When an Au substitutional on Ni in YRh₂NiSi₂ [Imma, #74] (1 out of 6) is calculated with DFT-r2SCAN, the substitution energy is 1.3 eV.

When CsCl-type CaCd is calculated with DFT-r2SCAN, the a-axis length is 3.816 angstrom, the ρ is 4.556 g cm⁻³, the mean distance to the closest neighbouring atom is 3.305 angstrom and the avg. distance from Cd to its 8 NNs is 3.305 angstrom. When CaCd (Pm-3m) is measured, a = 3.83 Å (bcc).